Ga2SeTe3Tl2 [Fmm2], +1.5% uniaxial strain parallel to [100] | optB86b-vdW (remark: doubtful: the gap is so narrow that the bands may be crossed or inverted) | calculated band gap: 0.14 eV
scandium indium aluminum nitride (ScInAlN3) [P3m1], -3% uniaxial strain parallel to [1-100] | DFT (LDA) | calculated band gap: 1.42 eV
copper chloride (CuCl) [P4/nmm] | DFT-HSE06 | calculated band gap: 1.76 eV [lab value: CuCl (F-43m): band gap 3.4 eV]
zinc indium aluminum oxide (Zn2InAl3O8) [Cm] | PBE0+D3(BJ) | calculated band gap: 4.58 eV
MnNiSSe [Pmc21] | RPBE | calculated band gap: 0.00 eV
ordered LiCl0.8Br0.2 [Immm] | optB88-vdW | calculated band gap: 5.76 eV
GeNbSiZr [Pmm2], under 12 GPa pressure | DFT (LDA) | calculated band gap: 0.00 eV
SC16 AsGa, under 6 GPa pressure | PBE+D3 | calculated band gap: 0.00 eV [lab value: AsGa (phase not stated) at ambient pressure: band gap 1.42 eV (298 K, direct, intrinsic)]